1. Mo3Si (Pm-3n), substitutional Cr on the Mo site (CrMo): RPBE on r2SCAN geometries (remark: not checked against measurements) defect formation energy of dissolved Cr, chemical potentials fixed by bulk Cr and bulk Mo 0.24 eV